DFT results

With RPBE, we obtain for the H_i–V_W center in tungstenite (WS2) (No. 194) (2H, expt. lattice constants, q = -2, Cs defect symmetry) a H-S bond distance at the defect site of 1.362 Å.